Simulation summary

formula  space group  theory  calculated band gap [eV]
SrSc2HfO6  R-3  QSGW  7.72